Computed values

At the PET-OMat-S (machine-learned potential) level, orthorhombic Ti4TaNb2Al9 (Pmmm) ((010)-plane biaxial strain: +3%) shows a strain energy of 19.88 meV/atom and an average in-plane stress (tensile positive) of 6.090 GPa.
According to PET-OMat-S (machine-learned potential), monoclinic CoNiAl2 (P2_1) (-3% strain along [100], no Poisson relaxation) has a strain energy of 9.697 meV/atom and an axial stress under uniaxial loading (tensile positive) of -8.765 GPa.
At the WC level, ZnSiN2 (P3m1) (+1% uniaxial strain along [0001], other dimensions held) shows a strain energy of 1.114 meV/atom and an axial stress under uniaxial loading (tensile positive) of 3.867 GPa.
According to PET-MAD-S 1.6 (machine-learned potential), orthorhombic NbWMoSi6 (Fmm2) ((001)-plane biaxial strain: +2.4%) has a strain energy of 22.21 meV/atom and an average in-plane stress (tensile positive) of 10.32 GPa.